cubic Be2Cu (Fd-3m) | DFT-LDA | volume: 8.4 Å³/atom
cubic Sc2AgSn (Fm-3m) | DFT (PBEsol) | volume: 20.5 Å³/atom
hexagonal CuAgBi (P6_3mc) | hybrid DFT (HSE06) | volume: 21.4 Å³/atom
tetragonal Zr2Ir (I4/mmm) | DFT-LDA | volume: 18.3 Å³/atom